First-principles data

We ran rev-vdW-DF2 on a 4-layer stack of InSe in AbbA BccB AbbA BccB stacking (stacking listed bottom to top, anions in uppercase, symmetric dual-gate doping, electronic temperature 300 K, fixed atomic positions) (remark: not checked against measurements; rough if the carriers fill a light pocket) and found that its Fermi level minus the valence band maximum with 3×10¹³ holes per cm² is 7 meV, its Fermi level minus the valence band maximum with 1×10¹³ holes per cm² is 45 meV, its Fermi level minus the valence band maximum with 0.3×10¹³ holes per cm² is 78 meV, its Fermi level minus the conduction band minimum with 0.3×10¹³ electrons per cm² is 71 meV, its Fermi level minus the conduction band minimum with 1×10¹³ electrons per cm² is 152 meV and its Fermi level minus the conduction band minimum with 3×10¹³ electrons per cm² is 404 meV.